Calculated properties

Q: What does r2SCAN+rVV10 give for the etch step (*CH2)(*O)2SiF + HF(g) + HF(g) → (*CH2)(*O)SiF2 + *OH + HF(g) (HF breaking the Si-O back bond, with a second HF as the proton's relay; CH2 in place of one of the site's O neighbours) on α-cristobalite SiO$_{2}$(101) slab terminated by 4.9 single Si–OH groups per nm² of surface (computational cell spanning 1.63 nm² in the surface plane)?
A: The length of the new Si-F bond in the product is 1.59 Å and the length of the new O-H bond in the product is 0.97 Å.

Q: What does CCSD(T)//ωB97X-D3(BJ) give for CHBr$_{2}$⁻ formation by electron attachment to gas-phase CHBr$_{3}$ with loss of a neutral bromine atom (remark: not checked against measurements)?
A: The thermochemical threshold energy at 0 K is 0.79 eV.